Computed values

At the PET-OMat-S (machine-learned potential) level, Nb2ZrPb3O9 (P4/mmm, No. 123) shows a volume of 14 Å³/atom.